DFT results

Ga4AlP2As3 (R3m), -1% biaxial strain in the (0001) plane by DFT-LDA (remark: doubtful) -> CBM effective mass 0.09 mₑ
HgZnS<sub>2</sub> (Cm), +1.5% [010] uniaxial strain by DFT-LDA -> CBM effective mass 0.08 mₑ
ZnAl<sub>2</sub>SiO<sub>6</sub> (P-3m1) by DFT-LDA -> CBM effective mass 0.45 mₑ
Pb3STe2 (I4/mmm), +1.6% biaxial strain in the (001) plane, other dimensions held by DFT-LDA -> CBM effective mass 0.15 mₑ
SnGeO4 (Cmmm), -3% biaxial strain in the (010) plane by DFT (PBE) -> CBM effective mass 0.22 mₑ
AlB5N6 (R32) by DFT-LDA (remark: doubtful) -> CBM effective mass 1.00 mₑ
Mg<sub>2</sub>InAl<sub>3</sub>O<sub>8</sub> (Cm), -1.6% isotropic strain within the (100) plane by DFT (PBEsol) -> CBM effective mass 0.33 mₑ
Mg<sub>3</sub>Cd<sub>2</sub>O<sub>5</sub> (I4/mmm), +2.4% isotropic strain within the (100) plane by DFT (PBEsol) -> CBM effective mass 0.21 mₑ
GaTaO<sub>4</sub> (P1) by DFT-LDA -> CBM effective mass 0.73 mₑ
TiSiO<sub>4</sub> (C222<sub>1</sub>), at the lattice parameters of GeSiO<sub>4</sub> by RPBE -> CBM effective mass 2.62 mₑ
Ba<sub>2</sub>SrTi<sub>3</sub>O<sub>9</sub> (Cmmm), [100] axis strained by +1.6%, remaining dimensions unchanged by r2SCAN meta-GGA (remark: doubtful: the result may have an error that comes from the set-up or the analysis) -> CBM effective mass 0.64 mₑ
HfSi<sub>5</sub>C<sub>6</sub> (P3m1) by DFT (PBEsol) -> CBM effective mass 1.35 mₑ